A neutral As-on-Al antisite defect (next to 6 As) in ordered AlP₀.₅As₀.₅ (space group R3̄m) (32-atom supercell) was studied in r2SCAN, where its density of states within about 0.4 eV of the Fermi level equals 0.258 states/eV per atom.
A neutral Sb vacancy (site 2 of 5) in In₅Ga₂As₂Sb₅ (space group R3m) (42-atom supercell) was studied in PBEsol (remark: doubtful: it relaxed to a cell whose proportions differ from the given one's by over 8%), where its density of states within about 0.4 eV of the Fermi level equals 0.226 states/eV per atom.
Within HSE12s, a neutral N vacancy in Ca₄Pd₂N (space group I4/mmm) (35-atom supercell) is found to have a density of states within about 0.4 eV of the Fermi level of 0.402 states/eV per atom.
A neutral C interstitial defect in Ba₂Au₃Zn₄Sn (space group P4̄m2) (30-atom supercell) was studied in HSE06, where its density of states within about 0.4 eV of the Fermi level equals 0.353 states/eV per atom.
A neutral Ru vacancy in YbRu₂Si₂ (space group I4/mmm) (25-atom supercell) was studied in r2SCAN (remark: doubtful: the average over energy may be far from the value at the Fermi level itself, and can even change the other way), where its density of states within about 0.4 eV of the Fermi level equals 2.860 states/eV per atom.
Within r2SCAN-L, a neutral C vacancy in Si₃C (space group P3̄m1) (32-atom supercell) is found to have a density of states within about 0.4 eV of the Fermi level of 0.165 states/eV per atom.
Co incorporated on the Ru sublattice in ordered RuGe₀.₅Si₀.₅ (space group Fm3̄m) (1 in every 16 substituted) was studied in PBEsol, where its density of states within about 0.4 eV of the Fermi level equals 0.298 states/eV per atom.
Within rev-vdW-DF2, Hf₂ZrTaS₈ (space group P2/m) is found to have a density of states within about 0.4 eV of the Fermi level of 0.286 states/eV per atom.